We ran r2SCAN meta-GGA on RbMgScCl6 (P312) and found that its density is 2.269 g/cm³, its mean distance to the nearest neighbour is 2.587 Å, its lattice constant a is 6.506 Å, its lattice constant c is 7.335 Å and its mean distance from the Sc site to its 6 nearest neighbours is 2.497 Å.

When Na3ClF2 (P-3m1) is calculated with HSE06 hybrid DFT, the density is 2.531 g/cm³, the mean distance to the nearest neighbour is 2.454 Å, the lattice constant a is 3.531 Å, the lattice constant c is 8.655 Å and the mean distance from the Cl site to its 6 nearest neighbours is 2.700 Å.

When Ti7MnGe4 (C2/m) is calculated with DFT (PBEsol), the density is 6.231 g/cm³, the mean distance to the nearest neighbour is 2.552 Å, the lattice constant a is 5.081 Å, the lattice constant b is 14.09 Å, the lattice constant c is 5.087 Å and the β of the conventional cell is 95.16 °.

When Rb2PdH6 (Fm-3m) (+0.8% uniaxial strain along [110]) is calculated with r2SCAN meta-GGA, the density is 3.027 g/cm³, the mean distance to the nearest neighbour is 1.945 Å, the shortest distance from Pd to its first shell of neighbours is 1.629 Å, the longest distance from Pd to its first shell of neighbours is 1.629 Å and the mean transverse strain is -0.230 %.

We ran r2SCAN meta-GGA on TiAuIn (P63/mmc) and found that its density is 10.79 g/cm³, its mean distance to the nearest neighbour is 2.775 Å, its lattice constant a is 4.654 Å, its lattice constant c is 5.899 Å and its mean distance from the Au site to its 11 nearest neighbours is 2.941 Å.

We ran r2SCAN+D3(BJ) on MgZnHgCl6 (Cm) and found that its density is 4.022 g/cm³, its mean distance to the nearest neighbour is 2.499 Å, its lattice constant a is 15.77 Å, its lattice constant b is 3.665 Å, its lattice constant c is 7.323 Å and its β of the conventional cell is 101.1 °.

When Rb2Li2SeTe (P4mm) is calculated with r2SCAN meta-GGA, the density is 3.667 g/cm³, the mean distance to the nearest neighbour is 3.015 Å, the lattice constant a is 4.781 Å, the lattice constant c is 7.751 Å and the mean distance from the Rb site to its first shell of neighbours is 3.711 Å.

We ran r2SCAN meta-GGA on Ti3Ru2In3 (P-62m) and found that its density is 8.145 g/cm³, its mean distance to the nearest neighbour is 2.730 Å, its lattice constant a is 7.264 Å, its lattice constant c is 3.079 Å and its mean distance from the Ti site to its 12 nearest neighbours is 2.913 Å.

When ordered Mg0.25Zn0.75F2 (Immm) is calculated with r2SCAN meta-GGA, the density is 4.535 g/cm³, the mean distance to the nearest neighbour is 2.000 Å, the lattice constant a is 6.216 Å, the lattice constant b is 6.619 Å, the lattice constant c is 6.629 Å and the mean distance from the Zn site to its 6 nearest neighbours is 2.031 Å.

We ran r2SCAN meta-GGA on Ni2C (I4/mcm) (remark: doubtful: two programs disagree under PBEsol) and found that its density is 8.266 g/cm³.

We ran r2SCAN meta-GGA on CaCuGeSi2 (I4mm) and found that its density is 4.393 g/cm³, its mean distance to the nearest neighbour is 2.537 Å, its lattice constant a is 4.227 Å, its lattice constant c is 9.832 Å and its mean distance from the Cu site to its 5 nearest neighbours is 2.380 Å.

We ran r2SCAN meta-GGA on NbO (P-6m2) and found that its density is 8.108 g/cm³, its mean distance to the nearest neighbour is 2.292 Å, its lattice constant a is 2.832 Å, its lattice constant c is 3.211 Å and its mean distance from the O site to its 6 nearest neighbours is 2.292 Å. In experiments on NbO (cubic, Pm-3m), the density is 7.3 g/cm³ (theoretical density).

When ZnCd2O3 (Cmc21) is calculated with r2SCAN meta-GGA, the density is 6.422 g/cm³, the mean distance to the nearest neighbour is 2.040 Å, the lattice constant a is 10.55 Å, the lattice constant b is 6.079 Å, the lattice constant c is 5.457 Å and the mean distance from Zn to its 4 nearest neighbours is 1.968 Å.

When ordered Ta0.25Nb0.75B (Cm) is calculated with r2SCAN meta-GGA, the density is 9.183 g/cm³, the mean distance to the nearest neighbour is 2.144 Å, the lattice constant a is 6.586 Å, the lattice constant b is 6.327 Å, the lattice constant c is 4.665 Å and the β of the conventional cell is 110.7 °.

We ran r2SCAN meta-GGA on Ni2CuIn (I4/mmm) and found that its density is 9.514 g/cm³, its mean distance to the nearest neighbour is 2.591 Å, its lattice constant a is 3.870 Å, its lattice constant c is 6.893 Å and its mean distance from the Ni site to its 12 nearest neighbours is 2.640 Å.

We ran r2SCAN meta-GGA on GePtO4 (I41md) and found that its density is 9.078 g/cm³, its mean distance to the nearest neighbour is 1.894 Å, its lattice constant a is 6.335 Å, its lattice constant c is 6.047 Å and its mean distance from the Ge site to its 6 nearest neighbours is 1.900 Å.